Crystal; Case; Theory; Remark; ¹⁷O QCC (C_Q) [MHz]
amorphous InGaZnO4; "O atom (bonded to 2 In and 2 Zn; 3.97 Å from the defect) at interstitial H (charge +1; as a hydroxyl; nearest metals Zn at 2.3 Å, Zn at 2.3 Å, Zn at 2.5 Å, In at 2.6 Å and Ga at 2.9 Å)"; HSE06 on r²SCAN geometries; "such values missed their lab check; a learned potential made the glass"; 3.17